Computed values

Crystal & Symmetry & Method & Shear modulus G [GPa] & E [GPa] \\
\hline
Nb$_{2}$Ta$_{9}$HfC$_{6}$ & P31m & DFT-r2SCAN & 147 & 370 \\